{"formula": "defect complex of W_Zn and H near the interface of amorphous Al2O3 on amorphous InGaZn4O7", "case": "depth in a-Al2O3 = 0.0 Å, relative to interface 1", "xc": "DFT-HSE06", "remark": "one site in one model; the glass itself may hold the carrier; the passivant doesn't stay bonded at the defect; its depth differs with its charge; this method missed its lab check", "transition level above valence band of amorphous InGaZn4O7 (+5/+4) [eV]": 1.82, "transition level above valence band of amorphous InGaZn4O7 (+4/+3) [eV]": 2.05}
{"formula": "nitrogen on the oxygen site near the interface of a-HfO2 on a-InGaZn4O7", "case": "interface 2, depth 0.2 Å into a-InGaZn4O7, CN(Hf) = 2, CN(Zn) = 1", "xc": "DFT-r2SCAN", "remark": "one site in one model; one charge is only metastable; the glass itself may hold the carrier; the same calculation in HSE06 missed its lab check", "transition level above valence band of amorphous InGaZn4O7 (+1/0) [eV]": 1.44, "transition level above valence band of amorphous InGaZn4O7 (0/-1) [eV]": 1.79}